| formula | space group | system | functional | maximum change in position of a host atom [angstrom] |
|---|---|---|---|---|
| Ge2Si3C3Sn2 | P3m1 | neutral Li interstitial, 30-atom cell | DFT (PBEsol) | 0.126 |
| WMoS2Se2 | P-6m2 | neutral Se interstitial, 24-atom cell | PBE+D3(BJ) | 0.975 |
| Y5Pb3 | P6_3/mcm | neutral H interstitial (H_i), supercell of 32 atoms | r2SCAN meta-GGA | 0.028 |
| Au3Ag | C2/m | neutral H interstitial (H_i), supercell of 36 atoms | DFT (PBEsol) | 0.121 |
| InGaO3 | R-3 | neutral O self-interstitial (O_i), supercell of 40 atoms | DFT (PBEsol) | 0.627 |
| GaAlP2 | P-4m2 | neutral Ga self-interstitial (Ga_i), supercell of 32 atoms | DFT (PBEsol) | 0.118 |
| PbSnS2 | R-3m | neutral S self-interstitial (S_i), supercell of 28 atoms | DFT (PBE) | 0.954 |
| HfTiZr2O8 | I-42m | neutral O interstitial, 24-atom cell | DFT (PBEsol) | 0.792 |
| Fe3CoB4 | Amm2 | neutral C interstitial (C_i), supercell of 24 atoms | DFT (PBEsol) | 0.231 |
| Lu2TaNbO8 | P2 | neutral Cu interstitial, 24-atom cell | DFT (PBE) | 0.232 |
| zinc-blende InAs | F-43m | neutral As interstitial, 32-atom cell | DFT (PBEsol) | 1.375 |
| GaS (gallium(II) sulfide) | R-3m | neutral S self-interstitial (S_i), supercell of 28 atoms | PBE+D3(BJ) | 1.216 |
| Hf2ZrTiO8 | Pm | neutral Ti self-interstitial (Ti_i), supercell of 24 atoms | DFT (PBEsol) | 0.203 |
| LiInTe2 | P3m1 | neutral Te interstitial, 36-atom cell | DFT (PBEsol) | 2.243 |
| Mg7La | P4/mmm | neutral Mg self-interstitial (Mg_i), biaxially strained by +2% in the (001) plane, cell of 64 atoms | DFT (PBEsol) | 1.221 |
| In3Ga2AlAs6 | Cm | neutral O interstitial (O_i), supercell of 36 atoms | DFT (PBE) | 0.581 |
| Ga2BAs3 | Cm | neutral missing As atom (v_As) (next to 1 B), supercell of 30 atoms | DFT (PBE) | 0.589 |
| Ga2Al3As5 | Cm | neutral F interstitial, 30-atom cell | r2SCAN meta-GGA | 0.419 |
| Rb2SbBr6 | Fm-3m | neutral Br interstitial, 36-atom cell | DFT (PBEsol) | 1.210 |
| BiYO2Te | I4mm | neutral Y self-interstitial (Y_i), supercell of 25 atoms | DFT-LDA | 2.102 |
| LiAlO2 (lithium aluminum oxide) | P4_12_12 | neutral O self-interstitial (O_i), supercell of 32 atoms | DFT (PBEsol) | 0.878 |
| CaSbAsO6 | P312 | neutral missing O atom (v_O), supercell of 27 atoms | DFT (PBEsol) | 0.433 |
| HfZr3O8 | Amm2 | neutral missing O atom (v_O) (site 5 of 6), supercell of 24 atoms | DFT (PBEsol) | 0.077 |
| SnPtSSe3 | P3m1 | neutral Cu interstitial (Cu_i), supercell of 24 atoms | PBE+D3(BJ) | 0.345 |